Task: estimate the HSE06 result for LiU₃O₈ (space group Amm2).
Answer: computed direct band gap 3.48 eV

Q: What does HSE06 give for BeP2 (space group P21/c)?
A: The computed direct band gap is 1.76 eV and the computed band gap including spin-orbit coupling is 1.72 eV.

Task: estimate the GW (G₀W₀@r2SCAN) result for InGaAl₂O₆ (space group C2/c).
Answer: computed direct band gap 4.54 eV, Z(VBM) 0.79, spectral weight of the quasiparticle peak at the CBM 0.84, computed band gap including spin-orbit coupling 4.54 eV and computed lowest direct energy gap with spin–orbit effects 4.54 eV

Task: estimate the r2SCAN+rVV10 result for NaHg₂TcO₄ (space group I-4m2).
Answer: computed direct band gap 1.74 eV and computed band gap including spin-orbit coupling 1.75 eV

Task: estimate the r2SCAN+rVV10 result for Ca₃CdBr₆Cl₂ (space group C2/m).
Answer: computed direct band gap 3.79 eV

Q: What does HSE06 give for C₁₃H₁₉NO₄S (space group P2₁)?
A: The computed direct band gap is 4.87 eV and the computed band gap including spin-orbit coupling is 4.87 eV.

Q: What does HSE06 give for PbNiCo₃O₈ (space group C2/m)?
A: The computed direct band gap is 1.26 eV and the computed band gap including spin-orbit coupling is 1.27 eV.

Q: What does HSE06 give for KNaSnF₆ (space group Pna2₁)?
A: The computed direct band gap is 7.92 eV, the computed band gap including spin-orbit coupling is 7.88 eV and the computed lowest direct energy gap with spin–orbit effects is 7.92 eV.

Q: What does HSE06 give for Pb₂SnCl₈ (space group C2/m)?
A: The computed direct band gap is 3.45 eV, the computed band gap including spin-orbit coupling is 3.32 eV and the computed lowest direct energy gap with spin–orbit effects is 3.32 eV.

Q: What does HSE06 give for Rb₃PbMg₂F₉ (space group P-3m1)?
A: The computed direct band gap is 6.74 eV, the computed band gap including spin-orbit coupling is 5.86 eV and the computed lowest direct energy gap with spin–orbit effects is 6.11 eV.

Task: estimate the HSE06 result for CH₆N₅NaO₃ (space group C2/c).
Answer: computed direct band gap 5.01 eV and computed band gap including spin-orbit coupling 5.01 eV

Q: What does r2SCAN+U give for Rb₂NpO₂Br₄ (space group C2/m)?
A: The computed direct band gap is 1.82 eV and the computed band gap including spin-orbit coupling is 1.56 eV.

Q: What does HSE06 give for Hf₂ON₂ (space group P1)?
A: The computed direct band gap is 3.26 eV, the computed band gap including spin-orbit coupling is 3.09 eV and the computed lowest direct energy gap with spin–orbit effects is 3.26 eV.

Q: What does r2SCAN+U give for Ni₃(PO₄)₂ (space group P2₁/c)?
A: The computed direct band gap is 3.48 eV.

Task: estimate the GW (G₀W₀@r2SCAN) result for Ga₄GeSb₂Te (space group I-42m).
Answer: computed direct band gap 0.92 eV, Z(VBM) 0.76, spectral weight of the quasiparticle peak at the CBM 0.76, computed band gap including spin-orbit coupling 0.72 eV and computed lowest direct energy gap with spin–orbit effects 0.72 eV

Task: estimate the HSE06 result for C₁₁H₈Br₂ (space group P2₁).
Answer: computed direct band gap 3.26 eV and computed band gap including spin-orbit coupling 3.03 eV

Q: What does HSE06 give for K3Mn2O8 (space group C2/m)?
A: The computed direct band gap is 0.33 eV.

Q: What does HSE06 give for NaPrSe₂ (space group R-3m) (remark: 4f levels left out)?
A: The computed direct band gap is 3.26 eV.

Task: estimate the HSE06 result for LiScVF₆ (space group P4₂nm).
Answer: computed direct band gap 3.71 eV

Q: What does HSE06 give for Ca₃Sn₂ (space group P4₃2₁2)?
A: The computed direct band gap is 0.78 eV, the computed band gap including spin-orbit coupling is 0.46 eV and the computed lowest direct energy gap with spin–orbit effects is 0.76 eV.

Q: What does GW (G₀W₀@r2SCAN) give for YAlTeO6 (space group P-31c)?
A: The computed direct band gap is 6.71 eV, the Z(VBM) is 0.79, the spectral weight of the quasiparticle peak at the CBM is 0.83, the computed band gap including spin-orbit coupling is 6.60 eV and the computed lowest direct energy gap with spin–orbit effects is 6.71 eV.

Q: What does HSE06 give for Cd₂(PO₄)(OH) (space group P-1)?
A: The computed direct band gap is 4.16 eV and the computed band gap including spin-orbit coupling is 4.07 eV.

Q: What does HSE06 give for C₁₂H₁₅ClN₄O₇ (space group P-1)?
A: The computed direct band gap is 2.28 eV and the computed band gap including spin-orbit coupling is 2.29 eV.

Q: What does HSE06 give for In2UCl6 (space group P21/c)?
A: The computed direct band gap is 3.00 eV.

Task: estimate the HSE06 result for RaZn2P2 (space group I4/mmm).
Answer: computed direct band gap 1.13 eV, computed band gap including spin-orbit coupling 0.64 eV and computed lowest direct energy gap with spin–orbit effects 1.10 eV

Q: What does HSE06 give for YAc₂MoO₆ (space group P2₁/c)?
A: The computed direct band gap is 3.27 eV.

Task: estimate the HSE06 result for C₁₃H₁₉N₃S₂ (space group P-1).
Answer: computed direct band gap 2.72 eV and computed band gap including spin-orbit coupling 2.65 eV

Q: What does HSE06 give for K₃Pr₂HoO₆ (space group C2/m) (remark: 4f levels left out)?
A: The computed direct band gap is 5.25 eV.

Q: What does HSE06 give for K₂HgTiS₄ (space group I-4)?
A: The computed direct band gap is 2.07 eV, the computed band gap including spin-orbit coupling is 1.99 eV and the computed lowest direct energy gap with spin–orbit effects is 2.06 eV.

Q: What does HSE06 give for ScNb₃Se₆ (space group P6₃/mcm)?
A: The computed direct band gap is 1.02 eV and the computed band gap including spin-orbit coupling is 0.44 eV.

Task: estimate the r2SCAN result for NaCuH₃ (space group P-1).
Answer: computed direct band gap 1.94 eV

Q: What does HSE06 give for spinel Cu2GeO4 (space group I41/amd)?
A: The computed direct band gap is 4.03 eV.